DFT results

r²SCAN predicts that a neutral Zn vacancy in WPd6Zn (space group P4/mmm) (32-atom cell) has an average outward breathing displacement of the defect's nearest neighbours of 0.003 Å and a maximum host-atom displacement of 0.053 Å.
r²SCAN gives a neutral P vacancy (site 3 of 3) in Ga8P6AsSb (space group Amm2) (32-atom cell) an average outward breathing displacement of the defect's nearest neighbours of -0.076 Å and a maximum host-atom displacement of 0.409 Å.
r²SCAN predicts that the neutral Se vacancy (V_Se) in ISeTl3 (space group #194) (30-atom supercell) has an average outward breathing displacement of the defect's nearest neighbours of -0.376 Å and a maximum host-atom displacement of 0.453 Å.
r²SCAN predicts that a neutral Ca antisite on the Sr site (Ca_Sr) in CaGa2Ge2Sr2 (space group #71) (35-atom supercell) has an average outward breathing displacement of the defect's nearest neighbours of -0.035 Å and a maximum host-atom displacement of 0.051 Å.
r²SCAN gives a neutral Ir vacancy (site 2 of 3) in Sc3Ir2Co (space group P-3m1) (36-atom cell) an average outward breathing displacement of the defect's nearest neighbours of -0.037 Å and a maximum host-atom displacement of 0.040 Å.
r²SCAN gives the neutral Fe vacancy (V_Fe) (6-fold site) in Cr3Fe2MgO8 (space group #160) (28-atom supercell) an average outward breathing displacement of the defect's nearest neighbours of 0.144 Å and a maximum host-atom displacement of 0.172 Å.
r²SCAN gives the neutral Y vacancy (V_Y) (site 1 of 2) in La3LuO9Y2 (space group #156) (30-atom supercell) an average outward breathing displacement of the defect's nearest neighbours of 0.192 Å and a maximum host-atom displacement of 0.435 Å.
r²SCAN predicts that the neutral Ti vacancy (V_Ti) in S8SnTi2W (space group #12) (36-atom supercell) has an average outward breathing displacement of the defect's nearest neighbours of 0.118 Å and a maximum host-atom displacement of 0.278 Å.